DFT results

formula & case & theory & remark & thermochemical threshold energy at 0 K [eV] \\
\hline
neutral loss of CF2 on electron ionization of gaseous CHF2CF2 (products: CHF2⁺ + CF2 + 2 e⁻) & parent molecule: 1,1,2,2-tetrafluoroethyl radical & ωB97M-V//ωB97X-D3(BJ) & not checked against measurements & 10.85 \\
the gas-phase dissociative ionization e⁻ + BCl2(NCO) → BCl2⁺ + NCO + 2 e⁻ & - & PBE0-D3(BJ)//ωB97X-D3(BJ) & not checked against measurements & 13.06 \\